DFT results

CO3Tb4 in #13 was studied in r2SCAN, where its density ρ equals 9.83 g/cc, its energy relative to competing phases equals 26 meV per atom and its N(E_F) equals 0.24 per eV per atom.
Within r2SCAN, CsRbSnBrCl5 in Imm2 is found to have a density ρ of 3.46 g/cc, an energy relative to competing phases of 6 meV per atom and a cohesive energy E_c of 3.10 eV per atom.
Within r2SCAN, HfO4Zr in #115 is found to have a density ρ of 8.25 g/cc, an energy relative to competing phases of 38 meV per atom and a cohesive energy E_c of 7.64 eV per atom.
Within r2SCAN, FeCo3 in P4/mmm is found to have a density ρ of 8.63 g/cc, an energy relative to competing phases of 15 meV per atom, a cohesive energy E_c of 4.81 eV per atom and a N(E_F) of 0.85 per eV per atom.
AuDyIrLu in #216 was studied in r2SCAN, where its density ρ equals 14.65 g/cc, its energy relative to competing phases equals 65 meV per atom and its N(E_F) equals 0.49 per eV per atom.
Cs2NiO2 in #139 was studied in r²SCAN+U, where its density ρ equals 4.50 g/cc and its energy relative to competing phases equals -33 meV per atom.
Within r2SCAN, Al4Be16NiRh3 in #215 is found to have a density ρ of 4.59 g/cc, an energy relative to competing phases of 10 meV per atom, a cohesive energy E_c of 4.51 eV per atom and a N(E_F) of 0.19 per eV per atom.
Ag2GeO3 in #2 was studied in r2SCAN, where its density ρ equals 6.89 g/cc, its energy relative to competing phases equals 54 meV per atom and its cohesive energy E_c equals 3.96 eV per atom.
ReTcW2 in #131 was studied in r2SCAN, where its density ρ equals 17.60 g/cc, its cohesive energy E_c equals 7.36 eV per atom and its N(E_F) equals 0.856 per eV per atom.
Ta2Nb2V7Ge in R-3m was studied in r2SCAN, where its density ρ equals 8.99 g/cc, its energy relative to competing phases equals 32 meV per atom, its cohesive energy E_c equals 5.63 eV per atom and its N(E_F) equals 1.05 per eV per atom.
Within r²SCAN+rVV10, RbKPdP2 in Cmcm is found to have a density ρ of 3.68 g/cc, an energy relative to competing phases of -15 meV per atom and a cohesive energy E_c of 3.30 eV per atom.
Within r2SCAN, BaGa4Te7 in Pmn21 is found to have a density ρ of 5.31 g/cc, an energy relative to competing phases of 26 meV per atom and a cohesive energy E_c of 3.14 eV per atom.